TiNb6Au (space group Amm2) by r²SCAN => cell volume per atom 17.7 Å3/atom
SnTaTe2 (space group P6_3/mmc) by r²SCAN+rVV10 => (ρλ)_max (worst transport axis) 49.7 ×10⁻¹⁶ Ω m²
Mn2Pd8As (space group Immm) by r²SCAN => nearest-neighbour bond length d(Pd–As) 2.38 Å, nearest-neighbour bond length d(Mn–Pd) 2.69 Å, nearest-neighbour spacing d(Pd–Pd) 2.71 Å
wolframite-type iron orthovanadate (space group P2/c) by r²SCAN+U => electron DOS mass mde 4.4 m_e, effective conduction band density of states (300 K) 2.3e+20 cm⁻³, energy of the next same-spin conduction band above the lowest conduction band 0.04 eV, hole mass 1.9 m_e, mh* (DOS) 3.0 m_e, valence band effective density of states Nv at 300 K 1.3e+20 cm⁻³
Li3BP2O8 (space group P-1) by r²SCAN => boron 2p occupation number per atom 1.1, boron 2p band centre (filled states only, valence band top at zero) -6.49 eV, phosphorus 3p occupation number per atom 1.1, phosphorus 3p band centre (filled states only, valence band top at zero) -5.09 eV, oxygen 2p occupation number per atom 5.1, oxygen 2p band centre (filled states only, valence band top at zero) -2.67 eV
Li2CuCo2O6 (space group C2/m) by r²SCAN+U => ρ 4.94 g/cm^3
HfTiMnRu (space group F-43m) by r²SCAN => ρ 10.4 g/cm^3
silicon monotelluride (space group C2) by r²SCAN+rVV10 => elastic constant C11 33.0 GPa, elastic constant C12 12.5 GPa, elastic constant C13 14.6 GPa, elastic constant C22 89.5 GPa, elastic constant C23 2.6 GPa, elastic constant C33 25.4 GPa